Formula  Symmetry  Case  Theory  ΔE_sub [eV]
rhombohedral Y₈Sb₃Te₄S  R3̄m, rhombohedral  antimony-site tungsten, 1 in 6  PET-OMat-S (machine-learned potential)  5.35